{"compound": "isolated titanium adatom at a B step on Ti(0001)", "method": "PBEsol", "remark": "the same calculation in r2SCAN+rVV10 missed its lab check on metal adatoms; functionals disagree on its spin", "adsorption energy at the step's foot, from the free atom (negative if bound) [eV]": -5.799}
{"compound": "single W adatom at a square-microfacet (A-type) step on the Hf(0001) surface", "method": "PBEsol", "remark": "the same calculation in r2SCAN+rVV10 missed its lab check on metal adatoms; the adatom is metastable, as it's lower once it enters or rearranges the surface", "adsorption energy at the step's foot, from the free atom (negative if bound) [eV]": -7.613}